DFT results

DFT (r2SCAN) gives V_O with 2 added F near the a-HfO₂/a-In₃GaZn₂O₈ interface (0.5 Å deep in a-In₃GaZn₂O₈, measured from interface 2) (remark: one site in one model; the defect moves or rebonds away from this site; a lower structure may be missing; not checked against measurements) a passivation reaction energy (negative if exothermic) exchanging atoms with F2 molecules (Fermi level at mid-gap of amorphous In3GaZn2O8) of -5.57 eV and a passivation reaction energy (negative if exothermic) from 2 HF, releasing H2 (Fermi level at mid-gap of amorphous In3GaZn2O8) of 0.06 eV.
B3LYP-D4/C-PCM predicts that the aqueous cleavage of the Si-O bond of Si(OH)3-OB(OH)3⁻ (a cluster model of borosilicate glass) by acid hydrolysis with H3O⁺ (extra explicit waters: 3, etchant: 1 M, mechanism: associative) (remark: this method missed its lab check) has a Gibbs energy rise at 25 °C (between the two points that set ωB97M-V's barrier) of 80.6 kJ/mol.
hybrid DFT (HSE06) predicts that the point defect V_In in zinc-blende indium(III) phosphide (net spin moment: 2 μB for charge -1, 1 μB for charge -2) (remark: the same atoms are lower as another defect; the spin is unsure) has a transition level above valence band (-1/-2) of 0.68 eV and a transition level below conduction band (-1/-2) of 0.67 eV.
B2GP-PLYP-D3(BJ)//ωB97X-D3(BJ) gives dissociative electron ionisation of an isolated SbO₂F molecule into SbOF⁺, atomic oxygen and 2 outgoing electrons (remark: not checked against measurements) a thermochemical threshold energy at 0 K of 12.52 eV.
transition-state theory on rev-vdW-DF2//r2SCAN+rVV10 gives the reaction Ru(EtCp)2 → C14H17Ru* + H* (by C-H scission; Ru(EtCp)2 = bis(ethylcyclopentadienyl)ruthenium) at a full inhibitor layer of trichloro(propyl)silane (bound by Si(nPr)Cl3 → SiC3H7Cl2* + Cl*; 2.0 per nm²), less one molecule per cell, on bare Cu(111) (1.48 nm² cell, gas at 10 Pa) (remark: not checked against measurements; an unconfirmed saddle; the inhibitors move aside, over an unknown barrier; with estimated vibrations) a Arrhenius activation energy of the reaction from the adsorbed state (250 °C) of 1.14 eV, a log10 of the rate constant of the reaction from the adsorbed state in s⁻¹ (250 °C) of 2.9, a log10 of the reverse rate constant in s⁻¹ (250 °C) of 4.8 and a log10 of the reaction probability per collision (250 °C) of -6.1.
LAK on r2SCAN geometries gives an O atom (bonded to 4 In; 3.47 Å from the defect) at an O vacancy (charge +2; the missing O was bonded to 2 In and 2 Zn; nearest metals In at 2.0 Å, Zn at 2.3 Å, Zn at 2.3 Å, In at 3.0 Å and Zn at 3.4 Å) in amorphous mixed oxide of indium, gallium and zinc in the atomic proportions 3:1:1 (remark: such values missed their lab check; a learned potential made the glass; includes a lasting rearrangement of the glass) a quadrupole coupling C_Q of ¹⁷O of -2.61 MHz.
optB88-vdW on rev-vdW-DF2 geometries gives an ordered monolayer of the thiol C12H26S (R-SH → RS* + ½ H2, R = dodecyl) on bare Mo(110) (3.58 molecules per nm², 1 per cell) (remark: this kind of calculation missed its lab check; such changes were mostly too negative; noisy by about 0.05 eV) a change in work function on coating of -1.57 eV.
rev-vdW-DF2 predicts that Ru(CH₃C(CH)C(CH₂)CH₃)(CO)₃* on Ru(101̄1) (remark: some starts fell apart, so it may be short-lived) has a shortest bond from adsorbate Ru to surface Ru of 2.71 Å, a shortest bond from adsorbate C to surface Ru of 2.04 Å, a shortest bond from adsorbate H to surface Ru of 1.98 Å, a shortest bond from adsorbate O to surface Ru of 2.26 Å, a longest Ru-C bond length within the adsorbate of 2.28 Å and a C-H bond length within the adsorbate of 1.16 Å.
PBEsol ΔSCF on r2SCAN+rVV10 geometries predicts that a surface Ru atom (bonded to H, 6 Al and 4 Ru; level with the adsorbate-free surface's top heavy atom; one of 2 alike) beside intact adsorbed ZrCp(NMe2)3 on clean RuAl(110) (areal coverage of 1.00 per square nanometer) (remark: its lab check passed, but had no case like this) has a core-level Ru 3d5/2 binding-energy shift (relative to the substrate's own line) of -0.12 eV.
r2SCAN+rVV10 predicts that HfO₂, tetragonal, S.G. P42/nmc (epitaxially strained to the (001) plane of the polar phase at -1% biaxial strain, in its own lowest-energy orientation) has a density of 10.723 g/cm³ and an effective polar phonon frequency of 170 cm-1.
r2SCAN + T-matrix and Boltzmann transport gives Ge on Al's site in alpha-Al2O3 in R-3c (charge -3, Ge relaxed off the site, no free-carrier scattering, 1e20 defects/cm³, averaged over directions) (remark: this method missed its lab check on dopants that give free carriers; the defect's scattering is probably a little low; may not be converged in the phonon mesh) a lattice thermal conductivity at 300 K (with only the defect's force-constant change) of 23.9 W/(m K).
ωB97M-V//PBE0-D3(BJ) predicts that the gas-phase reaction SbEt3 → SbEt2 + Et has a bond dissociation enthalpy at 298 K of 233.8 kJ/mol, a Gibbs energy of reaction at 298 K and 1 bar of 175 kJ/mol, a Gibbs energy of reaction at 500 K and 1 bar of 135 kJ/mol and a Gibbs energy of reaction at 700 K and 1 bar of 94 kJ/mol.
ωB97M(2)//PBE0-D3(BJ) gives the gas-phase reaction Mg(OiPr)2 → Mg(OH)(OiPr) + propene (remark: not checked against measurements) a reaction enthalpy at 298 K of 58.9 kJ/mol.
r2SCAN on HSE06 geometries predicts that V_Al-O_N in wurtzite aluminium nitride in P6₃mc (charge +1, spin 3/2, about Cs symmetry, nucleus: Al with 4 N at 1.87 to 1.89 Å, 1.89 Å from the atom with the most spin, mean of 2 alike) (remark: a state with opposed spins is lower; the ground state is unsure) has a quadrupole coupling eQVzz/h of ²⁷Al of 3.97 MHz and a net spin on the atom (in its Voronoi cell) of -0.002 electrons.
HSE06-D3(BJ)//r2SCAN+rVV10 predicts that the reaction OH* + MeSO3H → O3SMe* + H2O (MeSO3H = methanesulfonic acid) on methylated a-SiO₂ (SiOCH model) with 2.8 Si-CH₃ and 1.4 OH per nm² (A = 1.45 nm² per cell) (remark: r2SCAN+rVV10 missed its lab check on barriers; a higher saddle may lie on the way; a lower path may exist; one patch of a glass that a learned potential made; the saddle covers only part of the step; the slab may have a lower form) has an activation barrier (from the adsorbed state) of 1.03 eV and a transition-state energy (relative to the separated reactants) of -0.03 eV.
HSE06 on r2SCAN geometries predicts that an O atom (bonded to 1 In, 1 Ga and 2 Zn; 3.50 Å from the defect) at an O vacancy (charge 0; the missing O was bonded to 1 Ga and 3 Zn; nearest metals Ga at 1.5 Å, Zn at 1.5 Å, Zn at 2.6 Å, Zn at 2.7 Å and Ga at 3.6 Å) in InGaZnO₄ in the amorphous state (remark: such values missed their lab check; a learned potential made the glass) has a quadrupole coupling C_Q of ¹⁷O of -1.81 MHz.
LAK on r2SCAN geometries predicts that an O atom (bonded to 1 Ga and 3 Zn at 1.87 to 2.23 Å) in amorphous In-Ga-Zn oxide (In:Ga:Zn = 1:1:2) (defect-free, quenched sample 1) (remark: such values missed their lab check; a learned potential made the glass) has a quadrupole coupling C_Q of ¹⁷O of -2.92 MHz.
DFT (PBEsol) predicts that orthorhombic molybdenum hemicarbide (crystal structure from r2SCAN, cell edges a, c, b in order of increasing length) has a product ρλ of resistivity and mean free path (constant mean free path, along a) of 9.50 ×10⁻¹⁶ Ω m², a product ρλ of resistivity and mean free path (constant mean free path, along b) of 13.8 ×10⁻¹⁶ Ω m², a product ρλ of resistivity and mean free path (constant mean free path, along c) of 9.43 ×10⁻¹⁶ Ω m² and a product ρλ of resistivity and mean free path (constant mean free path, from the conductivity's mean over directions) of 10.6 ×10⁻¹⁶ Ω m².
ωB97M-V without VV10//ωB97X-D3(BJ) predicts that gaseous C2F5 (name: pentafluoroethyl radical) has a dipole moment of 0.48 D.
B2GP-PLYP-D3(BJ)//ωB97X-D3(BJ) gives the gas-phase dissociative ionization e⁻ + Ir(C5Me5)(CO)2 → Ir(C5Me5)(CO)⁺ + CO + 2 e⁻ (remark: not checked against measurements) a thermochemical threshold energy at 0 K of 9.23 eV.
r2SCAN-D4//ωB97X-D3(BJ) gives the gas-phase dissociative electron attachment e⁻ + BCl(OEt) → B(OEt) + Cl⁻ (remark: not checked against measurements) a thermochemical threshold energy at 0 K of -0.03 eV.
ωB97X-D3(BJ) predicts that gaseous Ta(SiH3)Cl4⁻ (doublet, anion of: tetrachloro(silyl)tantalum) has a Ta-Si distance of 2.579 Å, a shortest Ta-Cl distance (center to ligand) of 2.334 Å, a longest Ta-Cl distance (center to ligand) of 2.404 Å, a smallest Cl-Ta-Cl angle of 90 degrees, a largest Cl-Ta-Cl angle of 179 degrees and a smallest Cl-Ta-Si angle of 87 degrees.
PBE0-D3(BJ)//ωB97X-D3(BJ) gives the gas-phase dissociative ionization e⁻ + Ga(SiMe3)Cl2 → Ga(SiMe3)Cl + Cl⁺ + 2 e⁻ (remark: not checked against measurements) a thermochemical threshold energy at 0 K of 17.24 eV.
transition-state theory on ωB97M-V//r2SCAN+rVV10 predicts that the reaction O-[C4H12NSi]* + Hf(NMe2)4 → O-Hf(NMe2)3* + [C4H12NSi]NMe2 (Hf(NMe2)4 = tetrakis(dimethylamido)hafnium) at a full inhibitor layer of bis(dimethylamino)dimethylsilane (bound by SiMe2(NMe2)2 + H* → SiC4H12N* + C2H7N; 2.0 per nm²) on β-Si3N4(0001) with 6.0 OH and 6.0 NH per nm² (1.50 nm² cell, gas at 10 Pa) (remark: not checked against measurements; from a constrained structure, not a true saddle; the final products' energy is unknown; the slab has a lower form; with estimated vibrations) has a log10 of the net rate per site in s⁻¹, ignoring competing reactions (150 °C) of -33.0, a log10 of the net rate per site in s⁻¹, ignoring competing reactions (250 °C) of -27.3 and a log10 of the net rate per site in s⁻¹, ignoring competing reactions (350 °C) of -23.3.
r2SCAN+rVV10 gives the reaction Zn(Me2amd)* + F* → Zn vacancy + ZnF(Me2amd)(g) (Me2amd = N,N'-dimethylacetamidinate) at a top Zn atom (originally bonded to 4 F and 1 O) on fluorinated wurtzite ZnO (101̄0) surface with an F coverage of 11.9 nm⁻² (surface area of 1.34 nm² per cell) (remark: not checked against measurements; the surface is metastable, as it has a lower form) a desorption energy of the etch product of 3.12 eV.
PBE0-D3(BJ)//ωB97X-D3(BJ) gives gaseous V(NEtMe)2 (name: bis(ethylmethylamido)vanadium) (remark: not checked against measurements) a vertical ionization energy of 6.34 eV, an adiabatic ionization energy of 5.63 eV, an adiabatic electron affinity of 0.38 eV and an anion vertical detachment energy of 0.65 eV.
DLPNO-CCSD(T)/CBS//B3LYP-D4 plus ωB97M-V/SMD solvation gives Si(OH)₃-H oxidation at the Si-H bond (oxidant: HO₂⁻, solvent: water) (explicit solvation by 3 extra waters, 1 molar etchant, oxidation in more than one elementary step) (remark: this method missed its lab check; the change with temperature is unreliable) a log10 of the Eyring rate per bond in s⁻¹ (80 °C, 1 mol/L of etchant) of 5.4.
ωB97M-V//ωB97X-D3(BJ) predicts that the gas-phase ion-pair formation e⁻ + HiPr-fmd → CH3CHNHCHNCH(CH3)2⁺ + CH3⁻ + e⁻ (parent molecule: N,N'-diisopropylformamidine) (remark: not checked against measurements) has a thermochemical threshold energy at 0 K of 9.12 eV.
hybrid DFT (HSE06) predicts that F on O's site in amorphous In-Ga oxide (In:Ga = 1:2) (at an O site originally bonded to Ga at 1.84 Å, In at 2.11 Å, In at 2.19 Å) (remark: a learned potential made the glass; not checked against measurements; one site in one model) has a reaction energy of filling the O vacancy (negative if favourable) (from ½F2, charge 0 when empty and +1 when filled, Fermi level at the conduction band minimum) of -3.85 eV and a reaction energy of filling the O vacancy (negative if favourable) (from ½F2, charge +2 when empty and +1 when filled, Fermi level at the conduction band minimum) of -5.31 eV.
DFT (PBEsol) predicts that wurtzite-type ZnO with calcium substituted on 8.33% of the cation sites (0 GPa, one Zn₄₄Ca₄O₄₈ quasirandom supercell, lowest of the unconstrained ferroelectric switching paths found, 48 formula units) (remark: not checked against measurements) has a switching barrier of 50.9 meV per formula unit.
HSE06 on r2SCAN geometries gives an O atom (bonded to 3 In and 1 Zn at 1.93 to 2.27 Å) in a-In-Zn-O (cation ratio In:Zn = 1:1) (melt-quench model no. 3, without defects) (remark: such values missed their lab check; a learned potential made the glass) a quadrupole coupling C_Q of ¹⁷O of 2.16 MHz.
transition-state theory with Eckart tunneling on ωB97M-V//ωB97X-D3(BJ) predicts that the gas-phase reaction HfI4 + cyclo[OSiH2OSiH2OSiH2OSiH2] → Hf(OSiH2OSiH2OSiH2OSiH2I)I3 (second reactant: a molecular model of a siloxane ring of four Si; surface modeled: silica) (remark: not checked against measurements; another of the model's groups binds in the highest saddle, which may lie too low) has a log10 of the reaction probability per collision (100 °C, high-pressure limit) of -11.7, a log10 of the reaction probability per collision (200 °C, high-pressure limit) of -10.6, a log10 of the reaction probability per collision (300 °C, high-pressure limit) of -9.9 and a log10 of the reaction probability per collision (400 °C, high-pressure limit) of -9.3.